{"compound": "bulk solid phase of ScF3", "space_group": "Pm-3m", "system": "etch reaction ScF3(s) + 3 H2O(g) → Sc(OH)3(g) + 3 HF(g)", "method": "rev-vdW-DF2//r²SCAN+rVV10", "remark": "only r2SCAN+rVV10 has a lab check's verdict", "energy of the overall reaction per atom removed [eV]": 5.12}
{"compound": "gaseous MnCp(CO)(CNMe)", "system": "name: carbonyl(cyclopentadienyl)(methyl isocyanide)manganese", "method": "binary-encounter-Bethe (BEB) theory on Hartree-Fock orbitals with an ωB97M-V threshold", "remark": "not checked against measurements; a ground state's spin is unsure", "Maxwellian EII rate coefficient at kT_e = 2 eV [m³/s]": 1.6e-15, "Maxwellian EII rate coefficient at kT_e = 3 eV [m³/s]": 7.6e-15, "Maxwellian EII rate coefficient at kT_e = 5 eV [m³/s]": 3.5e-14, "Maxwellian EII rate coefficient at kT_e = 10 eV [m³/s]": 1.6e-13}
{"compound": "Ni2Al3", "space_group": "P-3m1", "system": "potassium diffusion via vacancies, substitutional on the Ni site, paired with a Ni vacancy, chemical potentials limited by the elemental phases or spontaneous vacancy formation, competing compounds neglected", "method": "optB86b-vdW on r²SCAN geometries", "remark": "the same calculation in r2SCAN missed its lab check; an upper bound; diffusion in real samples may be far faster", "Ni-rich activation energy for diffusion via equilibrium vacancies [eV]": 2.49, "Al-rich activation energy for diffusion via equilibrium vacancies [eV]": 0.95}
{"compound": "reaction Al(N(CH3)2)2(Cp)* → Al(N(CH3)2)2* + (Cp)* on Al/Cu-terminated η2-CuAl(001) (axes b < c < a)", "method": "r²SCAN+rVV10//rev-vdW-DF2", "remark": "the same calculation in rev-vdW-DF2 missed its lab check; the barrier may be too low, as DFT didn't follow the whole path", "TS energy vs. gas-phase reactant [eV]": -2.57}
{"compound": "gas-phase dissociative electron attachment e⁻ + BMe2(OPh) → BMe(OPh)⁻ + CH3", "method": "PBE0-D3(BJ)//ωB97X-D3(BJ)", "remark": "not checked against measurements", "thermochemical threshold at 0 K [eV]": 4.05}
{"compound": "copper", "space_group": "Fm-3m", "system": "Zr_Cu–F_Cu defect pair, supercell with 108 lattice sites", "method": "DFT-r2SCAN", "remark": "this method missed its lab check on indium's pairs in Cu and Ag; the interaction reaches far, so further shells and periodic images may matter", "binding energy E_b in the most energetically favorable arrangement identified (positive values indicate attraction) [eV]": 0.987}
{"compound": "otherwise clean Si(001)-2×1, with one C atom just under the site", "system": "reaction BH2* → BH* + H* (decomposition of an adsorbed fragment; the group's H moves to a surface Si atom that is three or more bonds from its site, and its B atom bonds to a surface Si atom that is two bonds from its site) at the two atoms of one dimer (Si-BH2 and Si-H), 2.36 nm² cell", "method": "HSE06-D3(BJ)//r²SCAN+rVV10", "remark": "r2SCAN+rVV10 missed its lab check on barriers; may be too high, as neighbouring dimers tilt alike at a saddle; the surface rearranged as it relaxed", "barrier height [eV]": 0.93}
{"compound": "SiO2(101) (α-cristobalite, 4.9 single silanols/nm²)", "system": "band of the scissor of OH2 bonded to Mg (one mode per cell) at the reacting site before the step Mg-O-H* + HfCl4 → Mg-O-HfCl3* + HCl (earlier: MgCp2 binds at O-H and loses Cp as CpH, then H2O replaces the grafted group's Cp with OH, releasing CpH), computational cell 1.6 nm² in area", "method": "r²SCAN+rVV10", "remark": "not checked against measurements; other bonds also changed, which the equation doesn't show", "infrared intensity per cell for polarization perpendicular to the surface [km/mol]": 14}
{"compound": "an O vacancy near the interface of orthorhombic HfO2(100) on amorphous SiO2", "system": "5.0 Å into the amorphous SiO2 from interface 1, total charge 0, reaction: Si-Si + H2O → Si-OH + H-Si", "method": "DFT-r2SCAN", "remark": "one path at one site in one model; may include a change elsewhere in the stack; the products have a lower arrangement; not checked against measurements", "formation energy of the final state from the neutral site and gas-phase H2O [eV]": -1.62}
{"compound": "aminated m-HfO2(001) with 3.8 bridging NH2/nm² and 3.8 bridging OH/nm²", "system": "surface Hf atom (bonded to 6 O and N, and to F of the adsorbate; 1.4 Å below the adsorbate-free surface's top heavy atom) beside reacted XeF2 (split into Xe (with no bond to the surface) and 2 × F (on Hf)), surface coverage 0.95 nm⁻²", "method": "r²SCAN+rVV10", "remark": "the surface is metastable, as it has a lower form; other products may be lower", "shortest Hf-O bond distance [Å]": 2.05, "longest Hf-O bond distance [Å]": 2.41, "Hf–N bond length [Å]": 2.40, "length of the Hf-F bond to the adsorbed species [Å]": 2.01}
{"compound": "amorphous ternary oxide containing indium and gallium in a mole ratio of 3 to 1", "system": "O atom (bonded to 3 In; to 4 In without the defect; 2.40 Å from the defect) at an O vacancy holding one H (charge -1; as H on metal; the missing O was bonded to 4 In; nearest metals In at 1.7 Å, In at 2.3 Å, In at 2.4 Å, In at 2.7 Å and In at 3.2 Å)", "method": "LAK on r²SCAN geometries", "remark": "such values missed their lab check; a learned potential made the glass; it may ionize in a larger cell; metals trap two of the electrons, and in HSE06 such forms are almost never as stable as charge +1", "¹⁷O quadrupole coupling C_Q (eQV_zz/h) [MHz]": 3.34}
{"compound": "conversion of adsorbed Ti(CH3)Cl3 and adsorbed AlCl2 into adsorbed Ti(CH3)Cl2 and adsorbed AlCl3 on Al-terminated Al3Ti(110)", "method": "rev-vdW-DF2", "breaking Ti-Cl bond distance at the TS [Å]": 3.45, "TS Cl···Al distance (bond formation) [Å]": 2.30, "TS imaginary mode frequency with a frozen slab (absolute value) [cm⁻¹]": 33, "net Bader charge on the adsorbate in the activated complex [e]": -2.20, "ZPE difference between transition state and initial state [eV]": -0.02}
{"compound": "amorphous ternary oxide containing indium and gallium in a mole ratio of 1 to 1", "system": "O atom (bonded to 1 In and 2 Ga at 1.84 to 2.18 Å) (the higher in coupling of 2 such), melt-quench model no. 7, without defects", "method": "DFT-r2SCAN", "remark": "such values missed their lab check; a learned potential made the glass", "¹⁷O quadrupole coupling C_Q (eQV_zz/h) [MHz]": 4.73, "η_Q": 0.84}
{"compound": "amorphous 3:1:1 indium-gallium-zinc oxide", "system": "O atom (bonded to 2 In and 1 Ga; 2.89 Å from the defect) at an O vacancy (charge +2; the missing O was bonded to 4 In; nearest metals In at 2.2 Å, In at 2.5 Å, In at 2.6 Å, In at 2.7 Å and In at 3.1 Å)", "method": "DFT-r2SCAN", "remark": "not checked against measurements; a learned potential made the glass; without the cell's charged background, about 0.2 eV higher per unit of positive charge; with the core hole its sign may differ", "initial-state ΔBE(O 1s) vs. the O mean in the defect-free film [eV]": 0.38, "defect-induced initial-state shift in the O 1s binding energy of the same atom [eV]": 0.47}
{"compound": "tungsten disulfide", "space_group": "P63/mmc", "system": "polytype 2H, tensile axis [0001], other σ_ij = 0", "method": "r²SCAN+rVV10", "remark": "this method missed its lab check", "ideal tensile strength σ_ideal at the first Cauchy stress maximum [GPa]": 1.81, "ideal strength to Young's modulus ratio": 0.036}
{"compound": "oxygen vacancy near the SiO2/Si(110) interface", "system": "3.4 Å from interface 2 in a-SiO2, coordinated by 2 Si", "method": "DFT-r2SCAN", "remark": "one site in one model; a metastable level in HSE06; the carrier is trapped on other atoms nearby; its rebonding leaves an atom further out short of a bond; the same calculation in HSE06 missed its lab check", "Fermi energy relative to the Si VBM at which charge states +2 and +1 are equally stable [eV]": 0.19}